Simulation summary

Rh3Bi2S2 in C2/m, Sn substituting for Bi (site 1 of 2), 25% Sn by vdW-DF → density of states within about 0.4 eV of the Fermi energy 0.569 states/eV per atom
Hf₃TiN₄ (hafnium titanium nitride) in Pm-3m, #221, neutral nitrogen vacancy (V_N) (next to 4 Hf and 2 Ti), supercell size: 32 atoms by r2SCAN meta-GGA → density of states within about 0.4 eV of the Fermi energy 0.365 states/eV per atom
ZrTiN₂ (zirconium titanium nitride) in R-3m, #166, neutral titanium vacancy (V_Ti), supercell size: 28 atoms by TPSS → density of states within about 0.4 eV of the Fermi energy 0.295 states/eV per atom
PtAuZn₂Ge₂ (platinum gold zinc germanide) in R3m, #160 by DFT (PBEsol) → density of states within about 0.4 eV of the Fermi energy 0.366 states/eV per atom
L12 Al₃Sc, neutral nitrogen interstitial (Nᵢ), supercell size: 32 atoms by DFT-LDA → density of states within about 0.4 eV of the Fermi energy 0.339 states/eV per atom
GeO₈SiW₂ in Cmmm, #65, oxygen-site nitrogen (N_O) (next to 1 Si), 12.5% N substitution by SCAN → density of states within about 0.4 eV of the Fermi energy 0.174 states/eV per atom
Ge₂MoSi₄W₂ in Imm2, #44, silicon-site bismuth (Bi_Si) (next to 4 Ge, 1 Mo, 1 Si and 4 W), 1/12 substitution by r2SCAN meta-GGA → density of states within about 0.4 eV of the Fermi energy 0.168 states/eV per atom
AsMn₂Na₂Sb in P4mm, #99, antimony-site tin (Sn_Sb), 1/4 substitution by DFT (PBEsol) (remark: not the ground state) → density of states within about 0.4 eV of the Fermi energy 0.639 states/eV per atom, spin polarisation in the vicinity of the Fermi level -14.92 %, total magnetic moment per cell 16.78 μB, largest single-site spin moment (m_max) 2.278 μB